First-principles data

At the PBE+U level, Mo(100)|CaO|MnO|MgO at −0.3% strain shows a work function Φ of 2.47 eV, an ordering energy (ΔE_ord) of 34.8 meV, a 2D stress of the film of -5.04 N/m and a work per unit area to separate the interface into two free surfaces of 1.60 J/m2. According to PBE, Ag(100)|NiO|NiO at +1% strain has a work function Φ of 4.19 eV, an ordering energy (ΔE_ord) of 124 meV, a 2D stress of the film of 5.67 N/m and a work per unit area to separate the interface into two free surfaces of 0.775 J/m2.